{"compound": "ScZrRh2", "space_group": "#123", "system": "Nb(Sc) defect, substituted fraction x = 1/8", "method": "DFT-PBEsol", "DOS within ~0.4 eV of EF [states/eV per atom]": 0.720}
{"compound": "Pt2CuAl", "space_group": "#47", "system": "neutral Vac(Al) defect, periodic cell with 32 atoms", "method": "DFT-PBEsol", "DOS within ~0.4 eV of EF [states/eV per atom]": 0.322}
{"compound": "CaScS2", "space_group": "#166", "system": "neutral N(i) defect, periodic cell with 28 atoms", "method": "DFT-r2SCAN", "DOS within ~0.4 eV of EF [states/eV per atom]": 0.334}
{"compound": "L10 AuCu", "space_group": "P4/mmm", "system": "Ti substituting for Cu, 1 in 16", "method": "DFT-r2SCAN", "DOS within ~0.4 eV of EF [states/eV per atom]": 0.326}
{"compound": "Ru2Al3", "space_group": "#139", "system": "Ag(Ru) defect, substituted fraction x = 1/10", "method": "r2SCAN+rVV10", "DOS within ~0.4 eV of EF [states/eV per atom]": 0.226}
{"compound": "Ta2WMo", "space_group": "Fm-3m", "system": "neutral W-on-Ta antisite, 32-atom cell", "method": "rMS-RPBEl", "DOS within ~0.4 eV of EF [states/eV per atom]": 0.690}
{"compound": "C15 NbCr2", "space_group": "#227", "system": "In(Nb) defect, substituted fraction x = 1/8", "method": "rev-vdW-DF2", "DOS within ~0.4 eV of EF [states/eV per atom]": 0.974}
{"compound": "PdAu14In", "space_group": "#38", "system": "neutral Vac(Au) defect (site 2 of 7), periodic cell with 32 atoms", "method": "DFT-HSE06", "DOS within ~0.4 eV of EF [states/eV per atom]": 0.221}
{"compound": "Ir2Si", "space_group": "Pnma", "system": "Bi substituting for Ir (site 1 of 2), 1 in 16", "method": "r2SCAN+SOC", "DOS within ~0.4 eV of EF [states/eV per atom]": 0.499}
{"compound": "Ca3Au4Sn", "space_group": "#166", "system": "Pb(Sn) defect, substituted fraction x = 1/4", "method": "optB88-vdW", "DOS within ~0.4 eV of EF [states/eV per atom]": 0.407}
{"compound": "Ru5PdGa6", "space_group": "#12", "system": "Pb(Ga) defect (next to 6 Ga, 1 Pd and 7 Ru), substituted fraction x = 1/12", "method": "r2SCAN+SOC", "DOS within ~0.4 eV of EF [states/eV per atom]": 0.486}
{"compound": "Ba3BiO", "space_group": "#166", "method": "DFT-r2SCAN", "DOS within ~0.4 eV of EF [states/eV per atom]": 0.519}
{"compound": "CuGeAsTe", "space_group": "#160", "system": "neutral As(i) defect, periodic cell with 28 atoms", "method": "DFT-HSE06", "DOS within ~0.4 eV of EF [states/eV per atom]": 0.287}
{"compound": "MoRu7Co2", "space_group": "#8", "system": "neutral Vac(Co) defect (site 1 of 2), periodic cell with 30 atoms", "method": "DFT (LDA)", "DOS within ~0.4 eV of EF [states/eV per atom]": 1.071}
{"compound": "BaFe2C2", "space_group": "#139", "system": "Al(Fe) defect, substituted fraction x = 1/10", "method": "r2SCAN+rVV10", "DOS within ~0.4 eV of EF [states/eV per atom]": 0.588}
{"compound": "ScNi2Au", "space_group": "#123", "system": "neutral Au(Sc) defect, periodic cell with 32 atoms", "method": "DFT-PBEsol", "DOS within ~0.4 eV of EF [states/eV per atom]": 0.330}
{"compound": "A15 Mo3Sn", "space_group": "#223", "system": "Mg(Mo) defect, substituted fraction x = 1/24", "method": "DFT-PBEsol", "DOS within ~0.4 eV of EF [states/eV per atom]": 0.571}
{"compound": "TiBr2Cl", "space_group": "#40", "method": "rVV10", "DOS within ~0.4 eV of EF [states/eV per atom]": 1.046, "highest phonon frequency at q = 0 for the cell used in the calculation [1/cm]": 325.0, "maximum local spin moment [μ_B]": 0.138}
{"compound": "Ti2VC", "space_group": "P63/mmc", "system": "neutral C vacancy, 32-atom cell", "method": "DFT-PBEsol", "remark": "doubtful: the cells may differ in a second way, such as a distortion that only some of them made, so their differences needn't come from the stated change", "DOS within ~0.4 eV of EF [states/eV per atom]": 1.019}
{"compound": "La2MnRh3Sb4", "space_group": "#115", "system": "neutral Vac(Sb) defect (site 3 of 3), periodic cell with 30 atoms", "method": "DFT-PBEsol", "DOS within ~0.4 eV of EF [states/eV per atom]": 0.602, "degree of spin polarisation around EF [%]": -0.75, "net magnetic moment of the simulation cell (spin only) [μ_B]": 11.44, "maximum local spin moment [μ_B]": 3.632}
{"compound": "Ca5GaGe2", "space_group": "#140", "system": "In(Ga) defect, substituted fraction x = 1/4", "method": "DFT (LDA)", "remark": "doubtful: the average over energy may be far from the value at the Fermi level itself, and can even change the other way", "DOS within ~0.4 eV of EF [states/eV per atom]": 0.638}
{"compound": "ScMnCo2C", "space_group": "#10", "system": "neutral Vac(Sc) defect, periodic cell with 30 atoms", "method": "HISS", "DOS within ~0.4 eV of EF [states/eV per atom]": 0.242, "degree of spin polarisation around EF [%]": 23.24, "net magnetic moment of the simulation cell (spin only) [μ_B]": 34.52, "maximum local spin moment [μ_B]": 3.315}
{"compound": "CoPt9Pd2", "space_group": "#123", "method": "r2SCAN+rVV10", "remark": "not the ground state", "DOS within ~0.4 eV of EF [states/eV per atom]": 1.205, "degree of spin polarisation around EF [%]": -10.02, "maximum local spin moment [μ_B]": 2.330}
{"compound": "SrPd3Au2", "space_group": "#191", "system": "Ba(Sr) defect, substituted fraction x = 1/6", "method": "DFT-r2SCAN", "DOS within ~0.4 eV of EF [states/eV per atom]": 0.536}